Calculated properties

CH2 adsorbed on Ru(0001) by rev-vdW-DF2 (remark: this method missed its lab check) -> formation energy (against CH4(g) and H2(g)) 0.40 eV
H2 interstitial in melt-quenched amorphous InGaZnO4 (quench rate: 3 K/ps), averaged over sites adjacent to voids, EF at the CBM, relative to H2 gas by HISS (remark: a learned potential made the glass; not checked against measurements) -> formation energy (charge 0, where H2 stays whole) 0.20 eV
SiBr2CH3 adsorbed on the Mo(110) surface by optB88-vdW//rev-vdW-DF2 (remark: the same calculation in rev-vdW-DF2 missed its lab check; some starts fell apart, so it may be short-lived) -> formation energy (against CH4(g), SiH4(g), HBr(g) and H2(g)) -2.37 eV